Simulation summary

According to WC, niobium nickel boride (NbNiB4) (Cmmm, orthorhombic) has an electronic DOS in a window of about ±0.4 eV centered on the Fermi energy of 0.386 states/eV per atom.
At the hybrid DFT (HSE06) level, MoSi5Sn6 (P3m1, trigonal) shows an electronic DOS in a window of about ±0.4 eV centered on the Fermi energy of 0.102 states/eV per atom, a spin polarisation of the electronic states near the Fermi level of 28.38 % and a maximum local spin moment of 2.185 Bohr magnetons.